Mg6Pd2Zn in P-3m1, (11-20) surface, 6.9 Å film / rev-vdW-DF2 / E_vac − EF: 3.93 eV
Ru3Sc4Si in P4/mmm, tetragonal, (1 1 0)-oriented surface, 11.4 Å slab / optB88-vdW / E_vac − EF: 4.40 eV